{"compound": "TlCuFeF6", "space_group": "C2", "method": "r2SCAN+U shifted to the HSE06 gap", "refractive index at 589 nm in a direction 42° from the a axis": 1.55, "b-axis refractive index at 589 nm": 1.60, "refractive index at 589 nm at 44° to the c axis": 1.60}
{"compound": "Na4Ni3Sb2O10", "space_group": "C2/m", "method": "r2SCAN+U shifted to the HSE06 gap", "refractive index along c* at a wavelength of 589 nm": 1.79, "b-axis refractive index at 589 nm": 1.90, "index of refraction along a at a wavelength of 589 nm": 1.91}
{"compound": "Zr2Br3Cl3", "space_group": "Pm", "method": "r2SCAN+rVV10 shifted to the HSE06 gap", "b-axis refractive index at 589 nm": 0.79, "refractive index at 589 nm in a direction 18° from the a axis": 1.97, "refractive index at 589 nm at 47° to the c axis": 2.04}
{"compound": "Tl2Ca3Br8", "space_group": "C2/m", "method": "r2SCAN+rVV10 shifted to the HSE06 gap", "b-axis refractive index at 589 nm": 1.87, "refractive index at 589 nm at 7° to the c axis": 1.87, "refractive index n for 589 nm light polarised nearly normal to the b–c plane": 1.91}
{"compound": "Ca6N3HI2", "space_group": "P-3m1", "method": "r2SCAN shifted to the HSE06 gap", "refractive index at 589 nm (E ⊥ c)": 2.31, "refractive index along the c axis at 589 nm": 2.39}
{"compound": "RbNa2TlI4", "space_group": "P2/m", "method": "r2SCAN+rVV10 shifted to the HSE06 gap", "refractive index at 589 nm in a direction 3° from the a axis": 2.01, "b-axis refractive index at 589 nm": 2.01, "refractive index at 589 nm approximately along c*": 2.07}
{"compound": "RbMgNpBr6", "space_group": "P-31c", "method": "r2SCAN+rVV10 shifted to the HSE06 gap", "refractive index at 589 nm (E ⊥ c)": 1.74, "refractive index along the c axis at 589 nm": 1.70}
{"compound": "TlCaBiO4", "space_group": "Imma", "method": "r2SCAN shifted to the HSE06 gap", "index of refraction along a at a wavelength of 589 nm": 2.31, "b-axis refractive index at 589 nm": 2.32, "refractive index along the c axis at 589 nm": 2.36}
{"compound": "Ba3As2S8", "space_group": "P-3m1", "method": "r2SCAN+rVV10 shifted to the HSE06 gap", "refractive index at 589 nm (E ⊥ c)": 2.40, "refractive index along the c axis at 589 nm": 2.41}
{"compound": "C10H7BrClNO", "space_group": "P-1", "method": "r2SCAN+rVV10 shifted to the HSE06 gap", "real part of the refractive index at 589 nm with the electric field 16° off the b axis": 1.64, "refractive index at 589 nm in a direction 24° from the a axis": 1.95, "refractive index at 589 nm at 20° to the c axis": 2.32}
{"compound": "RaBi2O6", "space_group": "P-31m", "method": "r2SCAN shifted to the HSE06 gap", "refractive index at 589 nm (E ⊥ c)": 2.11, "refractive index along the c axis at 589 nm": 2.05}
{"compound": "Li2CeCuCl8", "space_group": "P-1", "method": "r2SCAN+rVV10 shifted to the HSE06 gap", "refractive index at 589 nm in a direction 42° from the a axis": 1.95, "refractive index at 589 nm at 29° to the c axis": 2.18, "real part of the refractive index at 589 nm with the electric field 46° off the b axis": 2.22}
{"compound": "Li2NiMn(PO4)2", "space_group": "P21/m", "method": "r2SCAN+U shifted to the HSE06 gap", "b-axis refractive index at 589 nm": 1.70, "refractive index at 589 nm at 32° to the c axis": 1.71, "refractive index at 589 nm in a direction 32° from the a axis": 1.71}
{"compound": "Cs5CuP2", "space_group": "P63/mmc", "method": "r2SCAN+rVV10 shifted to the HSE06 gap", "refractive index at 589 nm (E ⊥ c)": 2.72, "refractive index along the c axis at 589 nm": 3.13}
{"compound": "Cs3KZn2Sn2", "space_group": "Pm", "method": "r2SCAN shifted to the HSE06 gap", "refractive index at 589 nm at 28° to the c axis": 3.08, "b-axis refractive index at 589 nm": 3.80, "refractive index at 589 nm in a direction 48° from the a axis": 4.32}
{"compound": "CuAlTeSe", "space_group": "I212121", "method": "r2SCAN shifted to the HSE06 gap", "index of refraction along a at a wavelength of 589 nm": 2.96, "b-axis refractive index at 589 nm": 2.96, "refractive index along the c axis at 589 nm": 2.99}
{"compound": "CsTiSbO4", "space_group": "P21/m", "method": "r2SCAN+rVV10 shifted to the HSE06 gap", "refractive index at 589 nm in a direction 11° from the a axis": 1.92, "b-axis refractive index at 589 nm": 2.00, "refractive index at 589 nm at 44° to the c axis": 2.04}
{"compound": "InTa3O9", "space_group": "Pnma", "method": "r2SCAN shifted to the HSE06 gap", "index of refraction along a at a wavelength of 589 nm": 2.29, "b-axis refractive index at 589 nm": 2.32, "refractive index along the c axis at 589 nm": 2.22}
{"compound": "KH4Cl5", "space_group": "I41/a", "method": "r2SCAN shifted to the HSE06 gap", "refractive index at 589 nm (E ⊥ c)": 1.54, "refractive index along the c axis at 589 nm": 1.52}
{"compound": "lithium orthoniobate", "space_group": "I4/mmm", "method": "r2SCAN shifted to the HSE06 gap", "refractive index at 589 nm (E ⊥ c)": 2.07, "refractive index along the c axis at 589 nm": 2.30}
{"compound": "BeZnGe2As4", "space_group": "I-42m", "method": "r2SCAN shifted to the HSE06 gap", "refractive index at 589 nm (E ⊥ c)": 3.93, "refractive index along the c axis at 589 nm": 4.14}
{"compound": "Cr2PaTiO8", "space_group": "I-4m2", "method": "r2SCAN+U shifted to the HSE06 gap", "refractive index at 589 nm (E ⊥ c)": 2.55, "refractive index along the c axis at 589 nm": 2.74}
{"compound": "CsLiSnSe2", "space_group": "C2/m", "method": "r2SCAN+rVV10 shifted to the HSE06 gap", "refractive index at 589 nm in a direction 36° from the a axis": 2.38, "b-axis refractive index at 589 nm": 2.54, "refractive index at 589 nm at 32° to the c axis": 2.56}
{"compound": "BiP5O14", "space_group": "Pnma", "method": "r2SCAN shifted to the HSE06 gap with spin–orbit coupling", "index of refraction along a at a wavelength of 589 nm": 1.69, "b-axis refractive index at 589 nm": 1.69, "refractive index along the c axis at 589 nm": 1.70}
{"compound": "cesium hexabromoniobate(V)", "space_group": "C2/c", "method": "r2SCAN+rVV10 shifted to the HSE06 gap", "refractive index at 589 nm approximately along c*": 2.56, "b-axis refractive index at 589 nm": 2.67, "refractive index at 589 nm in a direction 6° from the a axis": 2.73}
{"compound": "Li4AgCl5", "space_group": "P3m1", "method": "r2SCAN shifted to the HSE06 gap", "refractive index at 589 nm (E ⊥ c)": 1.65, "refractive index along the c axis at 589 nm": 1.67}
{"compound": "MgGe2VO6", "space_group": "P21/c", "method": "r2SCAN+U shifted to the HSE06 gap", "b-axis refractive index at 589 nm": 1.86, "refractive index at 589 nm approximately along c*": 1.86, "refractive index at 589 nm in a direction 3° from the a axis": 1.90}
{"compound": "ZrVI6", "space_group": "P-31m", "method": "r2SCAN+U+rVV10 shifted to the HSE06 gap", "refractive index at 589 nm (E ⊥ c)": 2.50, "refractive index along the c axis at 589 nm": 3.46}
{"compound": "Cs2NaTlSb2", "space_group": "Ibam", "method": "r2SCAN shifted to the HSE06 gap with spin–orbit coupling", "index of refraction along a at a wavelength of 589 nm": 2.83, "b-axis refractive index at 589 nm": 3.04, "refractive index along the c axis at 589 nm": 3.63}
{"compound": "Pb2In2Si2O9", "space_group": "Pna21", "method": "r2SCAN shifted to the HSE06 gap", "index of refraction along a at a wavelength of 589 nm": 1.98, "b-axis refractive index at 589 nm": 1.97, "refractive index along the c axis at 589 nm": 1.95}
{"compound": "PoS2", "space_group": "C2/m", "method": "r2SCAN+rVV10 shifted to the HSE06 gap", "refractive index at 589 nm in a direction 12° from the a axis": 3.38, "b-axis refractive index at 589 nm": 4.99, "refractive index at 589 nm at 11° to the c axis": 5.20}
{"compound": "BaCd(SeO4)2", "space_group": "R-3", "method": "r2SCAN shifted to the HSE06 gap", "refractive index at 589 nm (E ⊥ c)": 1.81, "refractive index along the c axis at 589 nm": 1.77}